Calculations on Ti(HI)NI3 adsorbed on the N/Ti-terminated TiN(100) surface with rev-vdW-DF2 (remark: this method missed its lab check) yield a reaction energy to form it from solid titanium and gaseous HI, NH3 and H2 of -6.83 eV.

With HISS, we obtain for the O-site Cl dopant in amorphous InGaZnO (In/Ga/Zn = 1/4/1) (at an O site with original Ga–O bond lengths of 1.83, 1.92 and 2.15 Å, EF at the CBM, referenced to ½Cl2 and ½O2) (remark: a learned potential made the glass; not checked against measurements; one site in one model; includes a lasting rearrangement of the glass) an E^f (q = -1) of 3.70 eV.

With optB88-vdW//rev-vdW-DF2, we obtain for CH3C(CH2)N on the Al-terminated (110) surface of Al3Ta (remark: the same calculation in rev-vdW-DF2 missed its lab check) a ΔE_form with CH4, NH3 and H2 gases as the energy reference of 2.04 eV.

Calculations on Mo(cyclo[CCHCHCHCHCH])(C6H6) adsorbed on Mo/N-terminated β-Mo2N(001) with RPBE//rev-vdW-DF2 (remark: the same calculation in rev-vdW-DF2 missed its lab check) yield a formation energy referenced to solid Mo and gas-phase CH4 and H2 of 14.64 eV.

Calculations on the O-site Cl dopant in a-InGaZnO4 (3 K/ps quench) (oxygen position formerly bound to gallium (1.84 Å) and indium (2.06, 2.12 Å), electron chemical potential at the CBM, atomic references ½Cl2 and ½O2) with HISS (remark: a learned potential made the glass; not checked against measurements; one site in one model) yield an E^f (q = +1) of 2.81 eV.

Calculations on interstitial H near the interface of Hf0.5Zr0.5O2/SiO2 on Si(001) (1.4 Å into the amorphous Hf0.5Zr0.5O2 from interface 3, the second interface of SiO2 with Hf0.5Zr0.5O2, bonded to 1 O at charge +1, bonded to 2 Hf + 1 Zr at charge -1, Fermi level at the VBM of Si, against H2 molecules) with DFT-r2SCAN (remark: one site in one model; not checked against measurements) yield a defect formation energy E_f for q = +1 of 0.01 eV.

Calculations on TiBr2 adsorbed on Si/Ti-terminated C54-TiSi2(131) (axes a < b < c) with optB88-vdW//rev-vdW-DF2 (remark: the same calculation in rev-vdW-DF2 missed its lab check) yield a formation energy referenced to solid Ti and gas-phase HBr and H2 of -5.46 eV.

With rev-vdW-DF2, we obtain for cyclo[C(CH2CH3)CH2CH2CHCH] adsorbed on Ir(111) (remark: this method missed its lab check) a formation energy relative to CH4(g) and H2(g) of 4.57 eV.

Calculations on B2 adsorbate on Ru/Si-terminated RuSi(110) in the CsCl structure with r2SCAN+rVV10//rev-vdW-DF2 (remark: the same calculation in rev-vdW-DF2 missed its lab check) yield a formation energy relative to BH3(g) and H2(g) of -0.87 eV.

With optB88-vdW//rev-vdW-DF2, we obtain for SiH2Cl adsorbed on the Ru(0001) surface (remark: the same calculation in rev-vdW-DF2 missed its lab check; some starts fell apart, so it may be short-lived) a ΔE_form with SiH4, HCl and H2 gases as the energy reference of -3.14 eV.

Calculations on CHCCHCCH(ads) on PtSi(011) (b < a < c setting) with outermost Si layer with r2SCAN+rVV10//rev-vdW-DF2 (remark: the same calculation in rev-vdW-DF2 missed its lab check) yield a formation energy relative to CH4(g) and H2(g) of 7.29 eV.

With RPBE//rev-vdW-DF2, we obtain for CH3N(C)CH2CNCH2 adsorbed on the Co(0001) surface (remark: the same calculation in rev-vdW-DF2 missed its lab check) a ΔE_form with CH4, NH3 and H2 gases as the energy reference of 8.69 eV.